the second transition state in the aqueous cleavage of the Si-Si bond of Si(SiH3)(SnH3)(OH)-SiH3 (a cluster model of SiGeSn) by F⁻ (3 further explicit waters, etchant at 1 mol/L, associative path; at this point: Si-Si breaks) was studied in ωB97M-V/SMD//B3LYP-D4, where its WBI of the Si–Si bond to the leaving group equals 0.09, its IAO charge on the central Si atom equals 1.02 e and its IAO charge q(Si) of the leaving atom equals -0.28 e.
the third transition state in the aqueous oxidation of the Si-Si bond of SiH2(OH)-SiH2CH3 (a cluster model of carbon-doped silicon) by peracetic acid (3 further explicit waters, etchant at 1 mol/L, multistep oxidation; at this point: 2 Si-O bonds form, Si-Si breaks and O-O breaks) was studied in ωB97M-V/SMD//B3LYP-D4, where its WBI of the Si–Si bond to the leaving group equals 0.71, its IAO charge on the central Si atom equals 0.92 e, its IAO charge q(Si) of the leaving atom equals 0.64 e and its Si-O WBO (bond being formed) equals 0.07.
Within ωB97M-V/SMD//B3LYP-D4, the second transition state in the aqueous oxidation of the Si-Si bond of Si(AsH2)(SiH3)(OH)-SiH3 (a cluster model of silicon with arsenic) by peracetic acid (3 further explicit waters, etchant at 1 mol/L, multistep oxidation; at this point: Si-O forms, Si-Si breaks and O-O breaks) is found to have a WBI of the Si–Si bond to the leaving group of 0.79, an IAO charge on the central Si atom of 0.85 e and an IAO charge q(Si) of the leaving atom of 0.34 e.
Within ωB97M-V/SMD//B3LYP-D4, the second transition state in the aqueous cleavage of the Si-Si bond of Si(OH)3-SiH3 (a cluster model of silicon) by two HF (3 further explicit waters, etchant at 1 mol/L, its parts already together, associative path; at this point: Si-Si breaks and H transfer) is found to have a WBI of the Si–Si bond to the leaving group of 0.09, an IAO charge on the central Si atom of 1.99 e and an IAO charge q(Si) of the leaving atom of -0.31 e.
Within ωB97M-V/SMD//B3LYP-D4, the third intermediate in the aqueous oxidation of the Si-Si bond of SiHF2-SiH3 (a cluster model of silicon) by HO2⁻ (3 further explicit waters, etchant at 1 mol/L, multistep oxidation; at this point: adduct) is found to have a WBI of the Si–Si bond to the leaving group of 0.88, an IAO charge on the central Si atom of 1.32 e, an IAO charge q(Si) of the leaving atom of 0.28 e and a Wiberg bond order of the new Si–O bond of 0.53.
Within ωB97M-V/SMD//B3LYP-D4, the second transition state in the aqueous cleavage of the Si-Si bond of SiH(OH)-SiH2 in the ring SiH(OH)(SiH2)3 (a cluster model of amorphous silicon) by HF (3 further explicit waters, etchant at 1 mol/L, associative path; at this point: Si-Si breaks) is found to have a WBI of the Si–Si bond to the leaving group of 0.36, an IAO charge on the central Si atom of 1.12 e and an IAO charge q(Si) of the leaving atom of -0.25 e.
the first transition state in the aqueous cleavage of the Si-Si bond of Si(GeH3)2(OH)-SiH3 (a cluster model of SiGe) by F⁻ (3 further explicit waters, etchant at 1 mol/L, associative path; at this point: Si-F forms) was studied in ωB97M-V/SMD//B3LYP-D4, where its WBI of the Si–Si bond to the leaving group equals 0.93, its IAO charge on the central Si atom equals 0.76 e, its IAO charge q(Si) of the leaving atom equals 0.34 e and its Si-F WBO (bond being formed) equals 0.22.
Within ωB97M-V/SMD//B3LYP-D4, the first intermediate in the aqueous cleavage of the Si-Si bond of Si(SiH3)F2-SiH3 (a cluster model of silicon) by water (helped by ethylenediamine) (3 further explicit waters, etchant at 1 mol/L, associative path; at this point: adduct) is found to have a WBI of the Si–Si bond to the leaving group of 0.90, an IAO charge on the central Si atom of 1.16 e, an IAO charge q(Si) of the leaving atom of 0.28 e and a Wiberg bond order of the new Si–O bond of 0.72.
the first intermediate in the aqueous cleavage of the Si-Si bond of Si(SiH3)2(OH)-SiH3 (a cluster model of silicon) by NH2O⁻ (3 further explicit waters, etchant at 1 mol/L, associative path; at this point: adduct) was studied in ωB97M-V/SMD//B3LYP-D4, where its WBI of the Si–Si bond to the leaving group equals 0.93, its IAO charge on the central Si atom equals 0.72 e and its IAO charge q(Si) of the leaving atom equals 0.30 e.
the second transition state in the aqueous cleavage of the Si-Si bond of Si(AsH2)(SiH3)(OH)-SiH3 (a cluster model of silicon with arsenic) by HF2⁻ (3 further explicit waters, etchant at 1 mol/L, associative path; at this point: Si-Si breaks) was studied in ωB97M-V/SMD//B3LYP-D4, where its WBI of the Si–Si bond to the leaving group equals 0.15, its IAO charge on the central Si atom equals 1.15 e and its IAO charge q(Si) of the leaving atom equals -0.26 e.
the second intermediate in the aqueous oxidation of the Si-Si bond of SiH(SiH3)F-SiH3 (a cluster model of silicon) by HO2⁻ (3 further explicit waters, etchant at 1 mol/L, multistep oxidation; at this point: with the bond whole) was studied in ωB97M-V/SMD//B3LYP-D4, where its WBI of the Si–Si bond to the leaving group equals 0.97, its IAO charge on the central Si atom equals 0.57 e and its IAO charge q(Si) of the leaving atom equals 0.61 e.
the first intermediate in the aqueous cleavage of the Si-Si bond of SiF3-SiH3 (a cluster model of silicon) by F⁻ (3 further explicit waters, etchant at 1 mol/L, associative path; at this point: adduct) was studied in ωB97M-V/SMD//B3LYP-D4, where its WBI of the Si–Si bond to the leaving group equals 0.89, its IAO charge on the central Si atom equals 1.69 e and its IAO charge q(Si) of the leaving atom equals 0.27 e.
Within ωB97M-V/SMD//B3LYP-D4, the second transition state in the aqueous cleavage of the Si-Si bond of Si(SiH3)F2-SiH3 (a cluster model of silicon) by F⁻ with NH4⁺ (3 further explicit waters, etchant at 1 mol/L, its parts already together, associative path; at this point: Si-O forms and Si-Si breaks) is found to have a WBI of the Si–Si bond to the leaving group of 0.11, an IAO charge on the central Si atom of 1.61 e, an IAO charge q(Si) of the leaving atom of -0.27 e and a Si-O WBO (bond being formed) of 0.06.
Within ωB97M-V/SMD//B3LYP-D4, the transition state in the aqueous cleavage of the Si-Si bond of SiH3-SiH3 (a cluster model of silicon) by HF with H3O⁺ (3 further explicit waters, etchant at 1 mol/L, its parts already together, direct path with no adduct; at this point: Si-F forms, Si-Si breaks and 3 H transfers) is found to have a WBI of the Si–Si bond to the leaving group of 0.50, an IAO charge on the central Si atom of 0.85 e, an IAO charge q(Si) of the leaving atom of -0.03 e and a Si-F WBO (bond being formed) of 0.43.
the second transition state in the aqueous cleavage of the Si-Si bond of SiH2(OH)-SiH(SiH3)2 (a cluster model of silicon) by F⁻ (3 further explicit waters, etchant at 1 mol/L, associative path; at this point: Si-Si breaks) was studied in ωB97M-V/SMD//B3LYP-D4, where its WBI of the Si–Si bond to the leaving group equals 0.25, its IAO charge on the central Si atom equals 1.36 e and its IAO charge q(Si) of the leaving atom equals -0.40 e.
the second transition state in the aqueous cleavage of the Si-Si bond of Si(SiH3)F2-SiH3 (a cluster model of silicon) by OH⁻ with N(CH3)4⁺ (3 further explicit waters, etchant at 1 mol/L, its parts already together, associative path; at this point: Si-Si breaks and H transfer) was studied in ωB97M-V/SMD//B3LYP-D4, where its WBI of the Si–Si bond to the leaving group equals 0.12, its IAO charge on the central Si atom equals 1.58 e and its IAO charge q(Si) of the leaving atom equals -0.28 e.